Computed values

AgCuAl2O4 in P-6m2, #187; r²SCAN; in-plane (ab) hole effective mass 2.3 m0
Tl3La2CeS6 in C2/m, #12; r2SCAN+rVV10 shifted to the HSE06 gap; direct-transition absorption onset at α = 1 × 10⁴ cm⁻¹ 2.90 eV; computed energy difference ΔE (absorption onset minus band gap) 0.34 eV; direct-transition absorption onset at α = 10 × 10⁴ cm⁻¹ 5.20 eV; direct-transition absorption coefficient α(589 nm) 0.00 per μm; ideal PCE at 0.5 μm absorber thickness (direct transitions only) 2.9 %